DFT results

At the r2SCAN+rVV10 level, orthorhombic Ba₂CdSb₂ (Cmc2₁, orthorhombic) shows an average volume per atom of 38 Å³/atom.
According to r2SCAN+rVV10, LaThTe2Cl3 (P4/nmm) has an E_f of -2.1 eV per atom.
At the HSE06 level, orthorhombic Cs₅Nb₂S₄Br₉ (Immm, orthorhombic) shows a calculated smallest direct band-gap energy E_g,dir of 2.77 eV.
According to r²SCAN, triclinic Li₄RuOsO₇ (P1, triclinic) has a theoretical density of 5.53 g/cm^3 and a cohesive energy (E_coh) of 4.79 eV per atom.